Calculations on ordered Cs$_{0.5}$Li$_{2.5}$Bi (P3m1, No. 156) with PET-OMat-S+D3(BJ) (machine-learned potential) yield a lowest optical phonon frequency at Γ (imaginary shown as negative) of 24.24 cm-1. With WC, we obtain for BaMg$_{3}$C$_{4}$N$_{8}$ (R-3m, No. 166) (remark: doubtful: it includes the strain energy of another functional's geometry) a heat of formation of -0.60 eV atom⁻¹.